Calculated properties

β-Si$_3$N$_4$(10-10) surface with 4.5 NH$_2$ groups and 4.5 NH groups per nm², etch step (*N)3Si(NH2) + HF(g) + H2O(g) → (*N)3SiF + H2O(g) + NH3(g) (HF replacing NH2, with H2O as the proton's relay), 1.32 nm² surface cell; HSE06-D3(BJ)//r2SCAN+rVV10 (remark: r2SCAN+rVV10 missed its lab check on barriers); relative TS energy (separated reactants = 0): -0.75 eV; reverse barrier from the adsorbed products: 1.15 eV
gold (space group Fm-3m), vacancy-assisted Rh migration, on the Au sublattice, in a pair with one Au vacancy; PBEsol on r2SCAN geometries (remark: the same calculation in r2SCAN missed its lab check on differences between solutes); E$_a$ for diffusion, equilibrium c$_v$: 2.19 eV; activation energy for diffusion with a frozen-in vacancy concentration: 1.54 eV
tetragonal strontium titanium trioxide, W$_{\mathrm{Ti}}$ defect, +1 charge state, S = 1/2, symmetry close to C1; HSE06 (remark: some of the distortion may be the host's own); total oxygen spin population: 0.13 electrons; total strontium spin population: 0.02 electrons; total titanium spin population: 0.42 electrons; total tungsten spin population: 0.44 electrons
the third transition state in the aqueous cleavage of the Si-O bond of SiF3-OSi(OH)3 (a cluster model of SiO2) by F⁻, 1 further explicit water, etchant at 1 mol/L, associative path; at this point: Si-O breaks and H transfer; B3LYP-D4/C-PCM; distance between the central Si and the leaving O: 1.957 Å; modulus of the imaginary frequency ω$_i$: 1224 1/cm
bare Ge(100), with buckled dimers (p(2×2)), Cl atom (in Cl3Zr; bonded to Zr; one of 2 alike) of the adsorbed product of the step ZrCl4 → ZrCl3* + Cl*, coverage 0.78 per nm²; PBEsol ΔSCF on r2SCAN+rVV10 geometries (remark: not checked against measurements; the product may have lower forms); chemical shift ΔE$_b$ of the chlorine 2p3/2 binding energy relative to chlorine bonded to zirconium in ZrCl$_4$ vapour: -2.91 eV
wurtzite aluminium nitride, C$_{\mathrm{Al}}$ defect, M$_{tot}$ = 1 μ_B at q = +2, M$_{tot}$ = 0 μ_B at q = +1; HSE06 (remark: other motions may carry the capture; one vibration describes it poorly; from an extrapolated curve; such barriers missed their lab check, and real ones can be far lower); Marcus barrier for conduction-band electron capture by the +2 charge state: 1.40 eV
amorphous SiO2 with 4.1 OH per nm², reaction O-H* + O-Pd(hfac)* → (O)2Pd* + Hhfac (later ligand exchange; following O-H* + Pd(hfac)2 → O-Pd(hfac)* + Hhfac; the grafted Pd is bonded to one O and one OH of the surface), 1.45 nm² cell; rev-vdW-DF2//r2SCAN+rVV10 (remark: not checked against measurements; one patch of a glass that a learned potential made); best-site reaction energy to the separated products: 2.63 eV
the aqueous conversion of [Zr(C9H6NO)(OH)(H2O)4]²⁺ (distorted pentagonal bipyramidal, singlet, ligand bound by 1 phenolic O and 1 ring N) to [Zr(C9H7NO)(OH)2(H2O)5]²⁺ (dodecahedral, singlet, ligand bound by 1 phenolic O, protonated at ring N), balanced by liquid water; ligand, in any protonation state: 8-hydroxyquinolinate; ωB97M-V/SMD//B3LYP-D4 with no outer waters (remark: not checked against measurements); standard Gibbs energy change at 25 °C: 20.5 kJ mol⁻¹
a-In-Zn-O (cation ratio In:Zn = 1:2), O atom (bonded to 4 Zn; 3.32 Å from the defect) at an O vacancy holding one H (charge -1; as H on metal; the missing O was bonded to 3 Zn; nearest metals Zn at 1.7 Å, Zn at 1.7 Å, Zn at 2.8 Å, Zn at 3.1 Å and In at 3.1 Å); HSE06 on r2SCAN geometries (remark: such values missed their lab check; a learned potential made the glass; it may ionize in a larger cell; metals trap two of the electrons, and in HSE06 such forms are almost never as stable as charge +1; includes a lasting rearrangement of the glass); electric quadrupole coupling constant C_Q of the O-17 nucleus: 2.22 MHz
reaction Al(C2H5)(Cp)* → Al(C2H5)* + (Cp)* on Al-terminated NiAl(100); harmonic transition-state theory on rev-vdW-DF2 (remark: this method missed its lab check on barriers; an adsorbate's ring lies on the surface, and has nearly left its metal); log10(k$_1$/s⁻¹), forward step, T = 200 °C: 9.3; log10(k$_1$/s⁻¹), forward step, T = 300 °C: 10.0; log10(k$_1$/s⁻¹), forward step, T = 400 °C: 10.6
otherwise H-covered Si(110), band of the antisymmetric Ge-H stretch of GeH3 bonded to Ge (2 modes per cell) at the reacting site after the step Ge2H6(g) → Ge2H5* + H* (at two bonded surface atoms (bare Si and bare Si)), 1.3 nm² cell; PBEsol (remark: not checked against measurements; the product may have lower forms; rough, from few k-points); integrated IR absorption intensity per cell, summed over both in-plane polarisations: 220 km/mol
Si4O5N2 on Si(001), O atom (bonded to 3 Si at 1.73 to 1.84 Å; 4.6 Å from the defect's centre; 0.7 Å into the amorphous Si4O5N2 from the interface) at an O vacancy (charge +1; spin moment 1 μB; 4.7 Å into the amorphous Si4O5N2 from the interface) in a stack; PBEsol ΔSCF on HSE06 geometries (remark: atoms' shifts narrowly missed their lab check; one small model of the interface; the mean of any spin-split line; atoms move off their sites; a bond of the stack has broken); O 1s core-level shift (CLS) referenced to the same atom in the defect-free cell: 2.05 eV
h-boron nitride, V$_{\mathrm{N}}$-Mg$_{\mathrm{B}}$ associate, at the experimental lattice constants, -1 charge state, spin-1/2, near-Cs symmetry; r2SCAN on HSE06 geometries; total boron spin population: 0.77 electrons; total magnesium spin population: 0.08 electrons; total nitrogen spin population: 0.15 electrons
aqueous cleavage of the Ga-O bond of Ga(OH)2(H2O)-OSn(OH)3 (a cluster model of an oxide of In, Ga, Zn or Sn, such as IGZO or ITO) by HF2⁻, 3 added explicit waters, c(etchant) = 1 mol/L, via initial addition of the new group to the metal; ωB97M-V/C-PCM//B3LYP-D4 (remark: this method missed its lab check; the change with temperature is unreliable; the metal has fewer neighbors than in many solids, so may react far more easily than its film; the metal may hold too few waters; ωB97M-V's barriers on metals are below measured ones; forms with a further bridge, which can be much lower, were left out); log10 of the per-bond transition state theory rate in s⁻¹ at 80 °C in 1 M etchant: 7.1
amorphous In-Ga-Zn-O (In:Ga:Zn = 1:4:1), Ga atom (bonded to 6 O; 2.81 Å from the defect) at interstitial H (charge -1; as a hydroxyl; nearest metals Ga at 2.3 Å, Ga at 2.4 Å, Ga at 2.6 Å, Ga at 2.7 Å and Ga at 2.8 Å); LAK on r2SCAN geometries (remark: such values missed their lab check; a learned potential made the glass; metals trap two of the electrons, and in HSE06 such forms are almost never as stable as charge +1; includes a lasting rearrangement of the glass); quadrupole interaction constant C_Q of the ⁷¹Ga nucleus: 4.7 MHz
monoclinic ZrO2 (space group P21/c), Ga on Zr's site next to Si on Zr's site, charge -1; r2SCAN; Bader charge of one O atom 2.9 Å from the defect center: -1.30 e; Bader charge of one O atom 3.0 Å from the defect center: -1.50 e; Bader charge of one Zr atom 3.1 Å from the defect center: 2.65 e; Bader charge of one O atom 3.4 Å from the defect center: -1.29 e; Bader charge of one O atom 3.6 Å from the defect center: -1.35 e; Bader charge of one O atom 3.8 Å from the defect center: -1.29 e